Formula & Case & Functional & Remark & Stable charge with the Fermi level at the VBM of Si [e] & Stable charge with the Fermi level at the CBM of Si [e] \\
\hline
interstitial B near the Si(001)/Si$_{4}$O$_{5}$N$_{2}$ interface & 0.5 Å into the amorphous Si4O5N2 from interface 2, bonded to 1 O + 2 Si at charge +1, bonded to 1 N + 1 O + 1 Si at charge -1 & TASK & one site in one model; shallow levels aren't counted; includes a wider rearrangement of the stack; its depth differs with its charge & 1 & -1 \\
Si vacancy with added H near the interface of Si$_{3}$N$_{4}$ on Si(001) & 3.8 Å deep in Si, measured from interface 1 & TASK & one site in one model; shallow levels aren't counted; the passivant doesn't stay bonded at the defect; includes a wider rearrangement of the stack; a broken-symmetry spin state & 1 & -2 \\
interstitial N near the interface of SiO2 on Si(001) (model 2) & 1.3 Å into the Si from interface 1, bonded to 3 Si at charge +1, bonded to 3 Si at charge -1 & HISS & one site in one model; shallow levels aren't counted; includes a wider rearrangement of the stack; the defect moves or rebonds away from this site & 1 & -1 \\
Ge on Si's site near the interface of HfO2/SiO2 on Si(001) & 0.7 Å into the amorphous SiO2 from interface 2, the first interface of SiO2 with HfO2, at a site bonded to 4 O & HSE & one site in one model; shallow levels aren't counted; includes a wider rearrangement of the stack & 0.00 & -2 \\
As-for-Si substitution at the (Si2O)≡Si• dangling-bond site near HfO$_{2}$ on Si(001) & 0.5 Å into the silicon from its upper (001) interface with HfO$_{2}$ (interface 1) & HSE & one site in one model; shallow levels aren't counted & 0.00 & -2 \\
Si vacancy near the Si$_{2}$N$_{2}$O/Si(001) interface & site bonded to 2 N + 2 Si, 0.9 Å into Si from interface 1 & TASK & one site in one model; shallow levels aren't counted; a nearby site is lower; a lower state of another sort isn't counted; includes a wider rearrangement of the stack; the carrier is trapped on other atoms nearby; its rebonding leaves an atom further out short of a bond & 1 & -1 \\
V_O near the interfaces of a Hf$_{0.5}$Zr$_{0.5}$O$_{2}$/SiO$_{2}$ bilayer on Si(001) & 0.1 Å into the amorphous SiO2 from interface 2, the first interface of SiO2 with Hf0.5Zr0.5O2, at a site bonded to 1 Hf + 1 Si + 1 Zr & HISS & one site in one model; shallow levels aren't counted & 2 & 0.00 \\